crystal, symmetry, theory, result
NiLaBN, P4/nmm, DFT (PBEsol), ρph(300 K) along the most conductive axis 18.73 μΩ·cm; resistivity anisotropy ρ_max/ρ_min 2.37; phonon contribution to the electrical resistivity at 77 K (Ziman formula) 2.66 μΩ·cm; temperature coefficient of the phonon-limited resistivity at 300 K 0.418 % per K; Drude relaxation time at 300 K 9.6 fs; plasma frequency (PBEsol) 4.69 eV
ordered Zr₀.₅Ti₀.₅Si, Pmn2₁, DFT (r2SCAN), ρph(300 K) along the most conductive axis 22.16 μΩ·cm
BiY₃Se₂, P3̄m1, DFT (r2SCAN), ρph(300 K) along the most conductive axis 50.29 μΩ·cm
Pd₂ScCa, P4/mmm, DFT (PBEsol), ρph(300 K) along the most conductive axis 8.53 μΩ·cm; resistivity anisotropy ρ_max/ρ_min 1.04; phonon contribution to the electrical resistivity at 77 K (Ziman formula) 1.71 μΩ·cm; temperature coefficient of the phonon-limited resistivity at 300 K 0.350 % per K; Drude relaxation time at 300 K 18.3 fs; plasma frequency (PBEsol) 5.53 eV
PdIn, Pm-3m, DFT (PBEsol), ρph(300 K) along the most conductive axis 11.84 μΩ·cm; resistivity anisotropy ρ_max/ρ_min 1.00; phonon contribution to the electrical resistivity at 77 K (Ziman formula) 2.63 μΩ·cm; temperature coefficient of the phonon-limited resistivity at 300 K 0.341 % per K; Drude relaxation time at 300 K 6.8 fs; plasma frequency (PBEsol) 7.80 eV
anti-CdI2-type dititanium oxide, -, DFT (PBEsol), ρph(300 K) along the most conductive axis 13.86 μΩ·cm; resistivity anisotropy ρ_max/ρ_min 2.39; phonon contribution to the electrical resistivity at 77 K (Ziman formula) 1.47 μΩ·cm; temperature coefficient of the phonon-limited resistivity at 300 K 0.432 % per K; Drude relaxation time at 300 K 16.2 fs; plasma frequency (PBEsol) 3.65 eV
TaSc₃N₄, Cmmm, DFT (PBEsol), ρph(300 K) along the most conductive axis 12.46 μΩ·cm; resistivity anisotropy ρ_max/ρ_min 1.35; phonon contribution to the electrical resistivity at 77 K (Ziman formula) 1.45 μΩ·cm; temperature coefficient of the phonon-limited resistivity at 300 K 0.454 % per K; Drude relaxation time at 300 K 9.7 fs; plasma frequency (PBEsol) 5.80 eV
Ru₃PrB₂, P6/mmm, DFT (PBEsol), ρph(300 K) along the most conductive axis 21.99 μΩ·cm; resistivity anisotropy ρ_max/ρ_min 1.69; phonon contribution to the electrical resistivity at 77 K (Ziman formula) 4.95 μΩ·cm; temperature coefficient of the phonon-limited resistivity at 300 K 0.374 % per K; Drude relaxation time at 300 K 7.9 fs; plasma frequency (PBEsol) 4.53 eV
NbSmB₄, P6/mmm, DFT (PBEsol), ρph(300 K) along the most conductive axis 6.46 μΩ·cm; resistivity anisotropy ρ_max/ρ_min 1.99; phonon contribution to the electrical resistivity at 77 K (Ziman formula) 0.57 μΩ·cm; temperature coefficient of the phonon-limited resistivity at 300 K 0.493 % per K; Drude relaxation time at 300 K 34.1 fs; plasma frequency (PBEsol) 4.30 eV
Hg₂Mg₃Ba, C2/m, DFT (PBEsol), ρph(300 K) along the most conductive axis 29.56 μΩ·cm; resistivity anisotropy ρ_max/ρ_min 2.50; phonon contribution to the electrical resistivity at 77 K (Ziman formula) 10.13 μΩ·cm; temperature coefficient of the phonon-limited resistivity at 300 K 0.346 % per K; Drude relaxation time at 300 K 8.9 fs; plasma frequency (PBEsol) 3.36 eV
ZrNbC2, R-3m, DFT (PBEsol), ρph(300 K) along the most conductive axis 16.91 μΩ·cm; resistivity anisotropy ρ_max/ρ_min 1.17; phonon contribution to the electrical resistivity at 77 K (Ziman formula) 1.45 μΩ·cm; temperature coefficient of the phonon-limited resistivity at 300 K 0.468 % per K; Drude relaxation time at 300 K 8.5 fs; plasma frequency (PBEsol) 5.56 eV
GaMg₈, I4/mmm, DFT (r2SCAN), ρph(300 K) along the most conductive axis 5.85 μΩ·cm
Ti₄MgN₅, I4/m, DFT (PBEsol), ρph(300 K) along the most conductive axis 13.92 μΩ·cm; resistivity anisotropy ρ_max/ρ_min 1.96; phonon contribution to the electrical resistivity at 77 K (Ziman formula) 1.12 μΩ·cm; temperature coefficient of the phonon-limited resistivity at 300 K 0.470 % per K; Drude relaxation time at 300 K 9.0 fs; plasma frequency (PBEsol) 5.12 eV
La5Ni2Al3, Cmcm, DFT (PBEsol), ρph(300 K) along the most conductive axis 167.96 μΩ·cm; resistivity anisotropy ρ_max/ρ_min 1.28; phonon contribution to the electrical resistivity at 77 K (Ziman formula) 39.29 μΩ·cm; temperature coefficient of the phonon-limited resistivity at 300 K 0.347 % per K; Drude relaxation time at 300 K 6.7 fs; plasma frequency (PBEsol) 1.96 eV
C15 yttrium dialuminide, -, DFT (PBEsol), ρph(300 K) along the most conductive axis 34.51 μΩ·cm; resistivity anisotropy ρ_max/ρ_min 1.00; phonon contribution to the electrical resistivity at 77 K (Ziman formula) 4.12 μΩ·cm; temperature coefficient of the phonon-limited resistivity at 300 K 0.381 % per K; Drude relaxation time at 300 K 11.3 fs; plasma frequency (PBEsol) 3.54 eV
Sr2N, R-3m, DFT (r2SCAN), ρph(300 K) along the most conductive axis 5.85 μΩ·cm
Nb₇BaO₉, P4/mmm, DFT (PBEsol), ρph(300 K) along the most conductive axis 25.91 μΩ·cm; resistivity anisotropy ρ_max/ρ_min 3.29; phonon contribution to the electrical resistivity at 77 K (Ziman formula) 2.81 μΩ·cm; temperature coefficient of the phonon-limited resistivity at 300 K 0.422 % per K; Drude relaxation time at 300 K 13.9 fs; plasma frequency (PBEsol) 3.23 eV
ThNd, R3̄m, DFT (r2SCAN), ρph(300 K) along the most conductive axis 47.26 μΩ·cm
B2 CoFe, Pm3̄m, DFT (PBEsol), ρph(300 K) along the most conductive axis 2.45 μΩ·cm; average phonon-limited current spin polarization 94 %; magnitude of the mean spin polarization P of the phonon-limited conductivity 94 %; largest phonon-limited transport spin polarisation along any direction 94 %
Hf5O2, C2/c, DFT (PBEsol), ρph(300 K) along the most conductive axis 47.68 μΩ·cm; resistivity anisotropy ρ_max/ρ_min 2.04; phonon contribution to the electrical resistivity at 77 K (Ziman formula) 11.44 μΩ·cm; temperature coefficient of the phonon-limited resistivity at 300 K 0.370 % per K; Drude relaxation time at 300 K 19.2 fs; plasma frequency (PBEsol) 1.91 eV
Nb₅N₆, P6₃/mcm, DFT (PBEsol), ρph(300 K) along the most conductive axis 91.20 μΩ·cm; resistivity anisotropy ρ_max/ρ_min 1.27; phonon contribution to the electrical resistivity at 77 K (Ziman formula) 10.17 μΩ·cm; temperature coefficient of the phonon-limited resistivity at 300 K 0.432 % per K; Drude relaxation time at 300 K 5.4 fs; plasma frequency (PBEsol) 2.91 eV
CsCl-type AgMg, -, DFT (PBEsol), ρph(300 K) along the most conductive axis 3.74 μΩ·cm; resistivity anisotropy ρ_max/ρ_min 1.00; phonon contribution to the electrical resistivity at 77 K (Ziman formula) 0.73 μΩ·cm; temperature coefficient of the phonon-limited resistivity at 300 K 0.352 % per K; Drude relaxation time at 300 K 18.0 fs; plasma frequency (PBEsol) 8.52 eV
AlPd₅I₂, I4/mmm, DFT (PBEsol), ρph(300 K) along the most conductive axis 44.38 μΩ·cm; resistivity anisotropy ρ_max/ρ_min 2.87; phonon contribution to the electrical resistivity at 77 K (Ziman formula) 11.72 μΩ·cm; temperature coefficient of the phonon-limited resistivity at 300 K 0.346 % per K; Drude relaxation time at 300 K 17.9 fs; plasma frequency (PBEsol) 2.20 eV
CaGaGe, P3m1, DFT (r2SCAN), ρph(300 K) along the most conductive axis 77.56 μΩ·cm